Simulation summary

Formula	Case	Functional	Remark	Zn 2p3/2 BE shift from the substrate signal [eV]
fluorinated wurtzite ZnO(101̄0) with 11.9 F per nm²	surface Zn atom (bonded to 2 F and 3 O; 1.3 Å below the adsorbate-free surface's top heavy atom) beside reacted XeF2 (split into FXe (on O) and F (on Zn)), surface coverage 0.75 nm⁻²	HSE06 ΔSCF on r2SCAN+rVV10 geometries	its lab check passed, but had no case like this; the surface is metastable, as it has a lower form; other products may be lower	0.55